| formula | symmetry | theory | result |
|---|---|---|---|
| monoclinic In₂Au₅Ge₂ | C2/m | DFT-r2SCAN | ratio of absorption cross-section to particle volume for a small sphere suspended in water at wavelengths of 400 to 700 nm 13 μm²/μm³; ratio of absorption cross-section to particle volume for a small sphere suspended in water at wavelengths of 700 to 1350 nm 3.2 μm²/μm³ |
| monoclinic VAgOF₄ | P2₁/c | DFT-r2SCAN | VB1–VB2 splitting 0.00 eV |
| C1b RhMnSb | - | DFT-r2SCAN | ε1 at 633 nm 4.6; optical dielectric constant (imaginary part, 633 nm) 11 |
| orthorhombic AlAu₂Cu₄ | Cmmm | DFT-r2SCAN | optical reflectivity R at 450 nm 60 %; optical reflectivity R at 550 nm 66 %; optical reflectivity R at 633 nm 75 %; optical reflectivity R at 650 nm 77 % |
| Ra3HgNb2O9 | P-3m1 | DFT-r2SCAN | energy above hull (E_hull) 8 meV atom⁻¹; cohesive energy 5.63 eV per atom; mass per unit volume 8.71 g/cm3; formation energy with SOC -2.737 eV per atom |
| cubic Be₂₆ULa | F432 | DFT-r2SCAN | atomic volume 9.8 A^3/atom |
| monoclinic HfRbSe₃ | C2/m | r2SCAN+rVV10 shifted to the HSE06 gap | calculated absorption onset relative to the band gap 0.42 eV; absorption threshold for vertical transitions at α = 10 μm⁻¹ 1.97 eV; absorption coefficient at 589 nm from direct transitions 6.6 per μm; ideal solar cell efficiency for a 0.5 μm thick absorber with direct absorption only 15.5 % |
| Fischer's salt (K₃CoN₆O₁₂) | - | r2SCAN+U | VB1–VB2 splitting 0.00 eV |
| cubic ordered KI₀.₂₅Br₀.₇₅ | Pm3̄m | r2SCAN+rVV10 | calculated smallest direct gap including spin–orbit coupling (SOC) 4.59 eV |
| orthorhombic OsIn₂MnO₈ | Cmmm | r2SCAN+U | heat of formation -1.59 eV per atom |
| monoclinic FeY₃Se | P2₁/m | DFT-r2SCAN | ωp 1.31 eV; rms band velocity at the Fermi level 1.77 ×10⁵ m/s; ρ0 × λ 57.4 ×10⁻¹⁶ Ω m²; lowest free-carrier plasma energy 0.79 eV; largest principal plasma frequency 1.93 eV; ρλ product along the best axis 27.9 ×10⁻¹⁶ Ω m² |
| tetragonal CuPd₄Ba₂Ge₃ | P4̄m2 | DFT-r2SCAN | partial DOS of Ba 5d states at EF per eV and Ba atom 0.47; partial DOS of Pd 4d states at EF per eV and Pd atom 0.28; partial DOS of Cu 3d states at EF per eV and Cu atom 0.12; partial DOS of Ge 4s states at EF per eV and Ge atom 0.042; partial DOS of Ge 4p states at EF per eV and Ge atom 0.69 |
| triclinic C₁₁H₉F₂NO₂ | P1̄ | r2SCAN+rVV10 | me* at 17° from b 6.2 m_0; effective mass of electrons at an angle of 7° to the crystallographic a axis 23 m_0 |
| tetragonal Sn₂La₅As | I4/mcm | DFT-r2SCAN | C11 89.2 GPa; C12 26.9 GPa; C13 33.2 GPa; C33 50.7 GPa; C44 18.5 GPa; C66 25.4 GPa |
| monoclinic Th₂CeRb₃Se₆ | C2/m | r2SCAN+rVV10 | DOS at the Fermi level (SOC included) 0.73 per eV per atom |
| cubic Ni₂CuO₄ | Fd3̄m | r2SCAN+U | magnetic moment 0.14 μB/atom |